Calculated properties

At the r2SCAN+rVV10 level, triclinic C30H38N6O2 (#2) shows a minimum carbon–hydrogen bond distance d_min of 1.08 Å, a minimum carbon–nitrogen bond distance d_min of 1.16 Å, a minimum carbon–oxygen bond distance d_min of 1.34 Å and a closest C–C contact distance of 1.37 Å. According to DFT-r2SCAN, tetragonal ScAg3Au12 (#123) has a minimum silver–gold bond distance d_min of 2.90 Å, a closest Au–Au contact distance of 2.90 Å and a minimum scandium–gold bond distance d_min of 2.91 Å. At the r2SCAN+rVV10 level, triclinic InPuSn2Cl8 (#2) shows a minimum tin–chlorine bond distance d_min of 2.53 Å, a minimum plutonium–chlorine bond distance d_min of 2.72 Å and a minimum indium–chlorine bond distance d_min of 3.09 Å. According to DFT-r2SCAN, orthorhombic CrIr (#62) has a minimum chromium–iridium bond distance d_min of 2.61 Å. According to r2SCAN+rVV10, trigonal RbKZn2BiAs (#156) has a minimum zinc–arsenic bond distance d_min of 2.57 Å, a minimum zinc–bismuth bond distance d_min of 2.58 Å, a minimum potassium–zinc bond distance d_min of 3.53 Å and a minimum rubidium–arsenic bond distance d_min of 3.67 Å. According to DFT-r2SCAN, tetragonal CrRuZn2 (#99) has a minimum chromium–ruthenium bond distance d_min of 2.50 Å and a closest Zn–Zn contact distance of 2.59 Å. At the DFT-r2SCAN level, CuAgAuZn (I-4m2) shows a minimum silver–zinc bond distance d_min of 2.71 Å, a minimum copper–silver bond distance d_min of 2.71 Å and a minimum copper–gold bond distance d_min of 2.71 Å. At the DFT-r2SCAN level, tetragonal Ca2Pd6B (#123) shows a minimum palladium–boron bond distance d_min of 2.08 Å, a closest Pd–Pd contact distance of 2.86 Å and a minimum calcium–palladium bond distance d_min of 2.87 Å.